Simulation summary

Compound	Case	Method	Remark	Al 2p3/2 binding energy (referenced to the vacuum level of the adsorbate-free surface, calibrated to one measured line) [eV]
hydroxyl-terminated alpha-Al2O3(0001) with 5.1 terminal and 5.1 bridging OH groups per square nanometer	surface Al atom (bonded to 3 O, and to Cl of the adsorbate; 1.7 Å below the adsorbate-free surface's top heavy atom) beside reacted SiMe3Cl (split into C3H9Si (on O) and Cl (on Al)), coverage 0.73 per nm²	r²SCAN ΔSCF on r²SCAN+rVV10 geometries	its lab check passed, but had no case like this; its calibration, in a metal, may not carry over; other products may be lower	80.10
AlN(0001), with three F for every four top Al atoms	surface Al atom (bonded to F and 2 N, and to F of the adsorbate; 1.8 Å below the adsorbate-free surface's top heavy atom) beside reacted CF2 (split into C (on Al and N) and 2 × F (on Al)), coverage 1.00 per nm²	HSE06 ΔSCF on r²SCAN+rVV10 geometries	its lab check passed, but had no case like this; the slab has an unscreened polarization field; the slab's own field lowers the top's lines by roughly 0.55 eV against the substrate's; its calibration, in a metal, may not carry over; other products may be lower	80.85